Computed values

one-shot HSE06 on r2SCAN+rVV10 orbitals and geometries predicts that an m-HfO2 (101) slab in vacuum (P21/c, 8 cation layers) (3 H2O adsorbed on each surface per 41 Å² cell) (remark: not checked against measurements; sensitive to the arrangement of H; the k-mesh can miss a band edge) has an ionisation energy I (mean of top and bottom faces) of 6.84 eV, an electron affinity χ (two-surface average) of 0.77 eV and a calculated band gap E_g (counting any surface states) of 6.08 eV. one-shot HSE06 on r2SCAN+rVV10 orbitals and geometries gives a freestanding (100)-oriented nonpolar Pbcn Hf0.5Zr0.5O2 thin film with a thickness of 6 cation layers (Miller indices referred to a 4.9 × 5.7 × 5.2 Å cell, alternating Hf and Zr planes, under -3% biaxial strain, clean surfaces) (remark: not checked against measurements; it may have no barrier to the lower form; only metastable; the k-mesh can miss a band edge) an ionisation energy I measured to the upper of the slab's two vacuum levels of 7.95 eV, an ionisation energy I measured to the lower of the slab's two vacuum levels of 7.69 eV, an EA (higher-vacuum-level surface) of 3.08 eV and an electron affinity (EA) on the lower-vacuum-level side of 2.82 eV.